DFT results

amorphous Ga-Zn oxide (Ga:Zn = 1:2), O atom (bonded to 2 Ga and 1 Zn; 2.01 Å from the defect) at interstitial H (charge +1; as a hydroxyl; nearest metals Zn at 2.3 Å, Ga at 2.4 Å, Ga at 2.8 Å, Zn at 3.0 Å and Zn at 3.1 Å) / r2SCAN meta-GGA (remark: such values missed their lab check; a learned potential made the glass; includes a lasting rearrangement of the glass) / ¹⁷O quadrupole coupling C_Q (eQV_zz/h) 3.82 MHz / electric-field-gradient (EFG) asymmetry η 0.22
loss of one Cl atom from adsorbed MoO2Cl to the Mo(111) surface, leaving MoO2* and Cl* / harmonic transition-state theory on r²SCAN+rVV10//rev-vdW-DF2 (remark: the same calculation in rev-vdW-DF2 missed its lab check on barriers) / log10(kf/s⁻¹) at 200 °C 9.7 / log10(kf/s⁻¹) at 300 °C 10.2 / log10(kf/s⁻¹) at 400 °C 10.7 / base-10 logarithm of the per-site reverse rate constant in s⁻¹ at 300 °C and unit coverages 8.9
gaseous Re(NH2), name: amidorhenium / B2GP-PLYP-D3(BJ)//ωB97X-D3(BJ) (remark: not checked against measurements; a structure keeps a stray imaginary mode) / adiabatic electron affinity EA_ad 0.63 eV
[Cd(H2O2)(OH)2(H2O)2]⁰(aq), distorted square pyramidal, singlet, ligand bound by 1 OH, protonated at O and coordinated O; ligand, in any protonation state: peroxide / B3LYP-D4/C-PCM with no outer waters / O–H bond length for the most positively charged H 0.971 Å / ZPE correction 260.2 kJ mol⁻¹ / coordination number of cadmium 5
substitutional rhodium on an tungsten site in a-Ni55W45, sample mean, one value per site / r2SCAN meta-GGA (remark: a learned potential made the glass) / Bader partial charge of rhodium -0.69 e / volume enclosed by the zero-flux surfaces around Rh 16.1 Å3 / μ(Rh) 0.0 μ_B / NN distance around Rh 2.54 Å
the gas-phase protolysis MnCp2 + N2H4 → Mn(NH2NH)Cp + CpH / transition-state theory with Eckart tunneling on PW6B95-D3(BJ)//ωB97X-D3(BJ) (remark: the same calculation in ωB97M-V missed its lab check on rates; a ground state's spin is unsure) / log10 k_HPL at 100 °C (k in cm³/molecule/s) -24.9 / log10 k_HPL at 200 °C (k in cm³/molecule/s) -22.6 / log10 k_HPL at 300 °C (k in cm³/molecule/s) -21.0 / log10 k_HPL at 400 °C (k in cm³/molecule/s) -19.9
Nb (space group Im-3m), suspended (110)-oriented film, 0.94 nm in thickness,, at 300 K, for charge transport in the [001] direction in a slab of 4 atomic planes / PBEsol + non-self-consistent spin-orbit coupling on rescaled r²SCAN geometries (remark: not checked against measurements) / conductance per unit width in the ballistic limit 20.2 G₀/nm / area-normalized ballistic conductance 1.69 ×10¹⁵ S/m² / bulk-normalized ballistic conductance per area 0.855 / CRTA conductivity divided by the bulk value at identical τ 0.796
ZnCl adsorbate on Cu(111) / rev-vdW-DF2 / nearest surface Cu distance from adsorbate Zn 2.48 Å / zinc–chlorine bond length in the adsorbate 2.12 Å
first intermediate in the HF-assisted hydrolysis of the Si-N bond of the silicon nitride cluster model Si(NH2)3-NHSiH3 in aqueous solution, 3 further explicit waters, etchant at 1 mol/L, associative path; at this point: adduct / B3LYP-D4/C-PCM / d(Si–N) for the bond to the leaving group 1.727 Å / new Si–O bond length 2.030 Å / angle of the new bond relative to the bond to the leaving group 89 degrees
amorphous InGaZnO4, Zn atom (bonded to 4 O; 3.71 Å from the defect) at an O vacancy (charge 0; the missing O was bonded to 3 In and 1 Zn; nearest metals In at 1.5 Å, In at 2.0 Å, In at 2.4 Å, Zn at 2.5 Å and Zn at 3.1 Å) / r2SCAN meta-GGA (remark: not checked against measurements; a learned potential made the glass; with the core hole its sign may differ) / Zn 1s binding energy shift in the initial-state approximation, relative to the Zn mean in the pristine film -0.41 eV / Zn 1s binding energy shift in the initial-state approximation, relative to the same atom without the defect 0.10 eV
tetragonal BaTiO3 (space group P4mm), Sb dopant on a Ti site (Sb_{Ti}) / DD-RSH-CAM (remark: the perfect host is probably unstable at 0 K; this method missed its lab check) / (0/+) thermodynamic transition level above the valence band edge 3.39 eV / (0/+) thermodynamic transition level below the conduction band edge 0.97 eV / (-/0) thermodynamic transition level above the valence band edge 4.06 eV / (-/0) thermodynamic transition level below the conduction band edge 0.29 eV
non-crystalline silicon oxycarbide containing 9 atom % C but no H (simulation cell Si42C10O64), one H2 molecule, deepest energy well in a single cell, centered 2.94 Å from the closest atom of the undisturbed matrix, with a closest contact of 2.59 Å between H and O / r²SCAN+rVV10 (remark: not checked against measurements; the glass is a bond-switching model) / energy of solution from the gas phase (negative if energetically favourable) -0.13 eV / ZPE correction to E_sol 0.06 eV